First-principles data

With r²SCAN, we obtain for orthorhombic HfRhPb (space group Pnma, orthorhombic) (+1.5% uniaxial strain along [100], other dimensions held) an average nearest-neighbor distance of 2.749 Å, a shortest bond length from Hf to its first coordination sphere of 2.722 Å and a maximum first-shell bond length around hafnium of 3.588 Å.

With GGA-PBEsol, we obtain for hexagonal Pt7Ge3Si (space group P-6m2, hexagonal) (on the lattice of Ni7Ge3Si) an average nearest-neighbor distance of 2.370 Å and a mean first-shell distance ⟨R⟩ for the Pt site of 2.529 Å.

Calculations on K2CuAuCl6 (space group I4/mmm) (+1.5% biaxial strain in the (001) plane, other dimensions held) with HSE yield an average nearest-neighbor distance of 2.536 Å, a shortest bond length from K to its first coordination sphere of 3.675 Å and a maximum first-shell bond length around potassium of 3.717 Å.

With r²SCAN, we obtain for monoclinic Ca2IrAlO6 (space group C2/m, monoclinic) (on the lattice of Ca2IrGaO6) an average nearest-neighbor distance of 2.018 Å and an avg. NN distance at the Al site (6 neighbors) of 1.923 Å.

Calculations on hexagonal Sc3CoGa3Ge2 (space group P-62m, hexagonal) (+1.5% uniaxial strain along [1-100], other dimensions held) with r²SCAN yield an average nearest-neighbor distance of 2.578 Å, a shortest bond length from Sc to its first coordination sphere of 2.641 Å and a maximum first-shell bond length around scandium of 3.174 Å.

With r²SCAN, we obtain for monoclinic Ag8SbP2 (space group C2/m, monoclinic) (on the lattice of Pd8SbP2) an average nearest-neighbor distance of 2.433 Å and an avg. NN distance at the Ag site (2 neighbors) of 2.458 Å.

Calculations on trigonal Pd2AuTe6 (space group P-31m, trigonal) (+2.4% biaxial strain in the (0001) plane, other dimensions held) with r²SCAN yield an average nearest-neighbor distance of 2.769 Å, a shortest bond length from Au to its first coordination sphere of 2.880 Å and a maximum first-shell bond length around gold of 2.880 Å.

Calculations on monoclinic Pb2Zn4SSe5 (space group Cm, monoclinic) (on the lattice of Cd2Zn4SSe5) with HSE yield an average nearest-neighbor distance of 2.451 Å and an avg. NN distance at the Pb site (4 neighbors) of 2.837 Å.

Calculations on tetragonal Ba2CuInO3S (space group P4/nmm, tetragonal) (+4.5% shear strain between [110] and [001]) with r²SCAN yield an average nearest-neighbor distance of 2.319 Å, a shortest bond length from O to its first coordination sphere of 2.106 Å and a maximum first-shell bond length around oxygen of 2.126 Å.

Calculations on trigonal Ca3Ga3Sn2VO14 (space group P321, trigonal) (on the lattice of Ca3Al3Sn2VO14) with r²SCAN yield an average nearest-neighbor distance of 1.928 Å and an avg. NN distance at the Ga site (4 neighbors) of 1.855 Å.

Calculations on orthorhombic Sc2Se3 (space group Immm, orthorhombic) (on the lattice of Ag2Se3) with r²SCAN yield an average nearest-neighbor distance of 2.611 Å and an avg. NN distance at the Sc site (6 neighbors) of 2.743 Å.

With r²SCAN, we obtain for tetragonal Ir2PtPd (space group P4/mmm, tetragonal) (on the lattice of Ir2PtNi) an average nearest-neighbor distance of 2.653 Å and an avg. NN distance at the Pd site (12 neighbors) of 2.675 Å.

Calculations on InSnPS6 (space group R3) (on the lattice of BiSnPS6) with r²SCAN yield an average nearest-neighbor distance of 2.349 Å and an avg. NN distance at the In site (6 neighbors) of 2.714 Å.

With r2SCAN+D3(BJ), we obtain for rhombohedral Sb3AsSe3 (space group R-3m, rhombohedral) (on the lattice of Sb3AsTe3) an average nearest-neighbor distance of 2.844 Å and a mean first-shell distance ⟨R⟩ for the Se site of 2.932 Å.

With r²SCAN, we obtain for tetragonal Ag5Li4 (space group I4/mmm, tetragonal) (on the lattice of Ag5Cu4) an average nearest-neighbor distance of 2.657 Å and a mean first-shell distance ⟨R⟩ for the Li site of 2.711 Å.

With r²SCAN, we obtain for orthorhombic CaIrPb2 (space group Cmcm, orthorhombic) (+2% biaxial strain in the (001) plane, other dimensions held) an average nearest-neighbor distance of 2.938 Å, a shortest bond length from Ir to its first coordination sphere of 2.864 Å and a maximum first-shell bond length around iridium of 3.341 Å.

With r²SCAN, we obtain for monoclinic La3Cu2Sn4 (space group C2/m, monoclinic) (on the lattice of La3Au2Sn4) an average nearest-neighbor distance of 2.838 Å and an avg. NN distance at the Cu site (3 neighbors) of 2.590 Å.

Calculations on rhombohedral LiN3 (space group R-3m, rhombohedral) (+2.25% shear strain between [0001] and [1-100]) with GGA-PBEsol yield an average nearest-neighbor distance of 1.437 Å, a shortest bond length from Li to its first coordination sphere of 2.203 Å and a maximum first-shell bond length around lithium of 2.237 Å.

Calculations on tetragonal Fe2NiZnC (space group P4/mmm, tetragonal) (spins 120° spiral) with GGA-PBEsol yield an average nearest-neighbor distance of 2.013 Å.

With r²SCAN, we obtain for tetragonal Ba8LaYC10 (space group P4, tetragonal) (on the lattice of Ba8LaYO10) an average nearest-neighbor distance of 2.493 Å and a mean first-shell distance ⟨R⟩ for the C site of 2.681 Å.

Calculations on orthorhombic Mo3Ru3AgAl (space group Pmm2, orthorhombic) (+3% shear strain between [010] and [001]) with r²SCAN yield an average nearest-neighbor distance of 2.457 Å, a shortest bond length from Al to its first coordination sphere of 2.612 Å and a maximum first-shell bond length around aluminum of 2.840 Å.

Calculations on ScY2GaN4 (space group Cmmm) (on the lattice of ScIn2GaN4) with HSE yield an average nearest-neighbor distance of 2.211 Å and an avg. NN distance at the Y site (6 neighbors) of 2.258 Å.

Calculations on tetragonal YAg2Ga2 (space group I4/mmm, tetragonal) (on the lattice of YAg2Al2) with r²SCAN yield an average nearest-neighbor distance of 2.725 Å and an avg. NN distance at the Ga site (8 neighbors) of 2.780 Å.

Calculations on tetragonal KNaCdSnS4 (space group I-4, tetragonal) (+2.25% shear strain between [100] and [001]) with HSE yield an average nearest-neighbor distance of 2.561 Å, a shortest bond length from Na to its first coordination sphere of 2.795 Å and a maximum first-shell bond length around sodium of 2.808 Å.

Calculations on rhombohedral C5N4 (space group R3c, rhombohedral) (+3% biaxial strain in the (11-20) plane, other dimensions held) with HSE06+D3 yield an average nearest-neighbor distance of 1.185 Å, a shortest bond length from N to its first coordination sphere of 1.148 Å and a maximum first-shell bond length around nitrogen of 1.148 Å.

Calculations on trigonal Hf4TiS5Se5 (space group P3m1, trigonal) (+2% biaxial strain in the (0001) plane, other dimensions held) with r2SCAN+D3(BJ) yield an average nearest-neighbor distance of 2.586 Å, a shortest bond length from Se to its first coordination sphere of 2.622 Å and a maximum first-shell bond length around selenium of 2.676 Å.

With rVV10, we obtain for trigonal WMo2SnSe8 (space group P3m1, trigonal) (on the lattice of WMo2VSe8) an average nearest-neighbor distance of 2.635 Å and an avg. NN distance at the Sn site (6 neighbors) of 2.845 Å.

With r²SCAN, we obtain for trigonal PdAg2CuIn2 (space group P3m1, trigonal) (on the lattice of NiAg2CuIn2) an average nearest-neighbor distance of 2.740 Å and an avg. NN distance at the Pd site (14 neighbors) of 2.953 Å.

With r²SCAN, we obtain for Ni4V2Ge5 (space group Ibam) (+2% uniaxial strain along [100], other dimensions held) an average nearest-neighbor distance of 2.405 Å, a shortest bond length from Ge to its first coordination sphere of 2.340 Å and a maximum first-shell bond length around germanium of 2.662 Å.

With r²SCAN, we obtain for AlB2-type TaB2 (space group P6/mmm, hexagonal) (+2.4% shear strain between [0001] and [11-20]) an average nearest-neighbor distance of 1.994 Å, a shortest bond length from Ta to its first coordination sphere of 2.409 Å and a maximum first-shell bond length around tantalum of 2.460 Å.

With r²SCAN, we obtain for cubic Y3PbC (space group Pm-3m, cubic) (+1.6% biaxial strain in the (110) plane, other dimensions held) an average nearest-neighbor distance of 2.677 Å, a shortest bond length from Y to its first coordination sphere of 2.474 Å and a maximum first-shell bond length around yttrium of 2.493 Å.

Calculations on tetragonal TiNb2Ge2 (space group P4/mbm, tetragonal) (on the lattice of TiNb2Si2) with r²SCAN yield an average nearest-neighbor distance of 2.541 Å and an avg. NN distance at the Ge site (9 neighbors) of 2.614 Å.